First-principles data

[HSE06 + transition-state theory with r²SCAN prefactors] H_i in amorphous InGaZnO4 with a low mass density of 4.75 g/cm³, 168-atom supercell, sample 4 (remark: a learned potential made the glass; the activation energy is too high, to judge by measurements): log10 of the defect's diffusivity in cm²/s (charge +1, at 100 °C) = -19.9, log10 of the defect's diffusivity in cm²/s (charge +1, at 200 °C) = -15.9, log10 of the defect's diffusivity in cm²/s (charge +1, at 300 °C) = -13.4, log10 of the defect's diffusivity in cm²/s (charge +1, at 400 °C) = -11.7
[r2SCAN] alpha-quartz silicon dioxide, Be dopant on a Si site, in the q = -2 charge state: Bader charge of O (mean over 4 atoms 1.6 Å from the defect's centre) = -1.60 e, Bader charge of Si (mean over 4 atoms 3.0 Å from the defect's centre) = 3.21 e, Bader charge of O (mean over 4 atoms 3.5 Å from the defect's centre) = -1.62 e, Bader charge of O (mean over 2 atoms 3.6 Å from the defect's centre) = -1.62 e, Bader charge of O (one atom 3.9 Å from the defect's centre) = -1.62 e